DFT results

transition-state theory on r²SCAN+rVV10 (no better than guessing on published processes) predicts that the initial uptake of MoCl5 after the inhibitor 1-octanethiol (100 Pa; a full layer wherever it stays) on pair of bare Mo(110) and, as its reference, amorphous SiO2 with 4.1 OH/nm² (precursor at 10 Pa) (remark: this method missed its lab check on sticking probabilities; first steps on ideal surfaces, not a film's selectivity; one patch of a glass that a learned potential made; the slab has a lower form; this approach missed its lab check on selectivity; uptake on Mo(110) is rough; uptake on SiO2 may be too low) has a log10 of the uptake rate on Mo(110) over that on SiO2 (250 °C) of -18.2, a log10 of the uptake rate on Mo(110) over that on SiO2 (400 °C) of -14.2 and a log10 of the uptake rate on Mo(110) over that on SiO2 (550 °C) of -11.7.
BEEF-vdW on rescaled rev-vdW-DF2 geometries gives F substituting for one Ru atom 3.9 Å beneath the stepped Ru(10-15) surface (remark: the same calculation in rev-vdW-DF2 missed its lab check on pure metals) a substitution energy (F taken from gaseous HF minus ½ H2, Ru returned to solid Ru) of 4.34 eV.
transition-state theory on r²SCAN+rVV10 gives the reaction [C6H13S]* + Ru(EtCp)2 → EtCp* + [C6H13S]Ru(EtCp) (Ru(EtCp)2 = bis(ethylcyclopentadienyl)ruthenium) at a full inhibitor layer of hexanethiol (bound by HexSH → C6H13S* + ½ H2; 5.6 per nm²) on bare TiN(100) slab (1.78 nm² cell, gas at 10 Pa) (remark: not checked against measurements; a surface atom is drawn up, over an unknown barrier; from a constrained structure, not a true saddle; its electronic state is in doubt; with estimated vibrations) a log10 of the prefactor of the reaction from the adsorbed state in s⁻¹ (250 °C) of 13.5 and a log10 of the rate constant of the reaction from the adsorbed state in s⁻¹ (250 °C) of -88.0.
a collision-limit estimate on r²SCAN-D4//PBE0-D3(BJ) predicts that the gas-phase reaction NiBr → Ni + Br (remark: not checked against measurements; a ground state's spin is unsure) has a log10 of an upper bound on the high-pressure rate constant in s⁻¹ (200 °C) of -20.7, a log10 of an upper bound on the high-pressure rate constant in s⁻¹ (300 °C) of -14.5 and a log10 of an upper bound on the high-pressure rate constant in s⁻¹ (400 °C) of -10.2.
r²SCAN+rVV10 gives P21/c HfO2 (clamped to the polar phase's (011) plane at -2% biaxial strain, in its own lowest orientation) an effective coordination number of Hf of 6.5, a mean bond length of Hf of 2.127 Å, an effective coordination number of O of 3.3 and a mean bond length of O of 2.130 Å.
r²SCAN+rVV10 predicts that the reaction SiMe2(NMe2)2 → SiMe2(NMe2)* + NMe2* (SiMe2(NMe2)2 = bis(dimethylamino)dimethylsilane) on bare tungsten(110) (1.13 nm² cell) (remark: this method missed its lab check on barriers; crowded by its periodic images) has an activation barrier (from the adsorbed state) of 0.18 eV and a transition-state energy (relative to the separated reactants) of -1.76 eV.
LDA on r²SCAN+rVV10 geometries gives a self-supporting (101)-cut sheet of tetragonal anatase (I41/amd) TiO2 made up of 4 layers of cations (at +2% biaxial strain, bare) (remark: not checked against measurements) a surface energy (mean of both faces, relative to the equally strained crystal) of 0.83 J/m² and a magnitude of the difference between its faces' vacuum levels of 0.00 eV.
r²SCAN+rVV10 predicts that an inhibitor layer of isopropanol (bound by iPrOH + OH* → C3H7O* + H2O) on a-Al2O3 (7.2 OH/nm²) (1.11 nm² cell, 0.9 molecules per nm²) (remark: one patch of a glass that a learned potential made; the slab has a lower form) has a fraction of the surface covered by the molecules' van der Waals spheres of 0.21, a diameter of the widest opening of 8.5 Å and a mean height of the molecules' top atoms above the surface of 2.2 Å.
r2SCAN meta-GGA predicts that the nitrogen–vacancy pair moving on the oxygen sublattice in rutile tin dioxide (space group P42/mnm) (path: the lowest for long-range travel along one line, charge +1) (remark: a rival form or path lies close; not checked against measurements) has a lowest principal value of the saddle's elastic dipole less the ground state's orientation average (positive if it expands the crystal) of -10.6 eV, a middle principal value of the saddle's elastic dipole less the ground state's orientation average (positive if it expands the crystal) of 1.8 eV and a highest principal value of the saddle's elastic dipole less the ground state's orientation average (positive if it expands the crystal) of 5.1 eV.
DFT (PBEsol) gives the band of the O-H stretch of OH bonded to Si (2 modes per cell) at the reacting site before the step O-H* + SiH2I2 → O-SiH2I* + HI on amorphous SiO2 with a surface OH density of 4.1 nm⁻² (1.5 nm² cell) (remark: one small patch, and a learned potential made the glass) a mean length of the stretching bonds of 0.970 Å.
r2SCAN meta-GGA gives the Rh vacancy on the Rh/Si-terminated (010) surface of MnP-type RhSi (ideal cut) (remark: not checked against measurements) a Vineyard attempt frequency (along [100]) of 380 THz and a magnitude of the saddle's imaginary frequency (along [100]) of 3.0 THz.
rev-vdW-DF2 gives Th2S3-type titanium(III) oxide (space group Pnma) a highest phonon frequency, without LO-TO splitting of 682 cm-1, a zero-point energy of 0.076 eV/atom and a vibrational entropy at 298 K per mole of formula units of 68.1 J/(mol K).
PBEsol ΔSCF on r²SCAN+rVV10 geometries gives a Cl atom (in Cl2HMoO; bonded to Mo; one of 2 alike) of reacted MoO2Cl2 (split into Cl2HMoO (with H from the slab, on Ge) and O (on Si)) on H-terminated Si0.5Ge0.5(100)-(2×1) (one H per dimer atom) (coverage 0.82 per nm²) (remark: its lab check passed, but had no case like this; one random arrangement of the alloy; other products may be lower; less sure, as electrons probably drifted into a level that the hole pulls down) a core-level Cl 2p3/2 binding energy (from the vacuum level of the adsorbate-free surface, calibrated to one measured line) of 203.84 eV.
ωB97X-D3(BJ) predicts that gaseous CN⁻ (singlet, anion of: cyano radical) has a zero-point energy of 0.135 eV and a harmonic wavenumber of 2170 cm-1.
r2SCAN meta-GGA gives wurtzite Al0.75Sc0.25N:O with 6.25% anion-site substitution and 2.08% of cation sites vacant for charge compensation ((0001) film at +2% biaxial strain, one quasi-random Al35Sc12N45O3 cell) (remark: not checked against measurements) a static permittivity perpendicular to c (at fixed strain) of 9.22 and a static permittivity along c (at fixed strain) of 12.45.
r2SCAN meta-GGA predicts that C at the coincidence-site interface joining Cu(001) to TiN(001) (one solute atom per 0.83 nm², matched at 13:9 surface cells, rotated by 33.7°, TiN strained by 1.5% and 1.5%) (remark: not checked against measurements; an idealized interface, with no sites tried inside the TiN) has a free-surface segregation energy from an interstitial site in bulk Cu (negative if bound) (solute on the Cu fracture surface) of -1.16 eV.